First-principles data

La$_{2}$TeS$_{2}$ [P$\bar{3}$m1, trigonal] | r2SCAN+rVV10 and r2SCAN | Frohlich constant for electrons 1.43 | electron-polaron binding energy E$_{b}$ 42 meV | effective mass of the electron polaron 0.83 m_e | hole polaron coupling constant (Froehlich alpha) 1.36 | hole-polaron binding energy E$_{b}$ 40 meV | hole-polaron mass m$_{pol}$ 0.73 m_e